## zirconium titanium cobalt silicide (Zr2TiCo2Si3) (space group Cmc21, orthorhombic)
r2SCAN meta-GGA results
mean nearest-neighbour (NN) distance of titanium for a coordination number of 15: 2.940 Å

## ordered Zr1.75Ti0.25Si (space group Amm2, orthorhombic)
r2SCAN meta-GGA results
mean nearest-neighbour (NN) distance of titanium for a coordination number of 15: 3.173 Å